Simulation summary

[DFT-HSE06] CsSrCO3F (space group P-6m2), -1% biaxial strain in the (11-20) plane: calculated band gap = 6.04 eV
[DFT-HSE06] CmPd3 (space group Pm-3m, cubic), -1.5% uniaxial strain along [110]: calculated band gap = 0.00 eV